First-principles data

Task: estimate the r2SCAN+rVV10 result for Na(Cd) in Mg3CdTe4 in P-43m (ordered alloy).
Answer: nearest-neighbor Na-Te distance (charge state 0) 2.92 Å and Δr(Na) from the lattice site, q = 0 0.03 Å